First-principles data

Crystal & Case & Functional & Remark & Result \\
\hline
H interstitial in amorphous In-Ga-O (In:Ga = 2:1) & E$_{F}$ at CBM, ½H$_{2}$ as reference state, 180-atom structure no. 5 & hybrid DFT (HSE06) & a learned potential made the glass; not checked against measurements; includes a lasting rearrangement of the glass & defect formation energy at the lowest-energy site (q = -1, OH beside two trapped electrons) 0.57 eV \\
V_O defect in amorphous In-Ga-Zn oxide, In/Ga/Zn = 4/1/1 & E$_{F}$ at CBM, ½O$_{2}$ as reference state, 174-atom structure no. 1 & hybrid DFT (HSE06) & a learned potential made the glass; not checked against measurements; corrected for the glass's own relaxation & formation energy of the energetically most favourable site, charge +2 1.17 eV \\
an O vacancy in amorphous In-Zn oxide (In:Zn = 2:1) & 168-atom sample no. 4, Fermi level at the conduction band minimum, against ½O2 & HSE06 (relaxed in HSE06) & a learned potential made the glass; not checked against measurements & formation energy of the energetically most favourable site, charge +2 1.29 eV; formation energy of the energetically most favourable site, charge 0 2.48 eV \\
a-InGaZnO$_{4}$ (cooled at 270 K/ps) with interstitial H & E$_{F}$ at CBM, ½H$_{2}$ as reference state, 168-atom structure no. 1 & HSE06 (relaxed in HSE06) & a learned potential made the glass; not checked against measurements & formation energy of the energetically most favourable site, charge +1 -0.91 eV; formation energy at the energetically preferred site for net charge -1, taking only the hydride form for the -1 state 0.52 eV; defect formation energy at the lowest-energy site (q = -1, OH beside two trapped electrons) 0.18 eV \\